Simulation summary

Si, F interstitial adjacent to Au at a substitutional site (F_{i}–Au_{Si}), charge +1, spin 1/2, about Cs symmetry, nucleus: Si with 4 Si at 2.34 to 2.37 Å, 5.6 Å from the atom with the most spin | HSE06 | Voronoi atomic spin population ρ: 0.009 electrons | spin-up minus spin-down s occupation in the atom's PAW sphere: 0.002 electrons | l = 1 component of the spin population in the atom's PAW sphere: 0.002 electrons
monoclinic HfO2 (space group P21/c), Ti on Hf's site, charge -1, spin 1/2, about C1 symmetry, nucleus: Ti with 7 O at 2.03 to 2.32 Å, part of the defect and with the most spin | PBEsol on HSE06 geometries | Voronoi atomic spin population ρ: 0.823 electrons
4H-CSi, C self-interstitial adjacent to B replacing Si (C_{i}–B_{Si}), 4H polytype, charge 0, spin 1/2, on the hexagonal site of Si, about Cs symmetry, nucleus: Si with 4 C at 1.86 to 1.89 Å, 2.65 Å from the atom with the most spin, mean of 2 alike | r2SCAN on HSE06 geometries | Voronoi atomic spin population ρ: 0.031 electrons